DFT results

r²SCAN predicts that Ir incorporated on the Zr sublattice (Ir_Zr) in ferroelectric orthorhombic zirconia has a distance from the Ir atom to its nearest neighbour, O (charge +3) of 1.87 Å, a displacement of the Ir atom from the lattice site (charge +3) of 0.09 Å, a distance from the Ir atom to its nearest neighbour, O (charge -1) of 2.05 Å, a displacement of the Ir atom from the lattice site (charge -1) of 0.41 Å, a distance from the Ir atom to its nearest neighbour, O (charge -3) of 2.00 Å and a displacement of the Ir atom from the lattice site (charge -3) of 0.99 Å. r²SCAN gives Ir incorporated on the Ti sublattice (Ir_Ti) in rutile titanium dioxide a distance from the Ir atom to its nearest neighbour, O (charge 0) of 1.97 Å, a displacement of the Ir atom from the lattice site (charge 0) of 0.01 Å, a distance from the Ir atom to its nearest neighbour, O (charge -1) of 2.01 Å and a displacement of the Ir atom from the lattice site (charge -1) of 0.00 Å.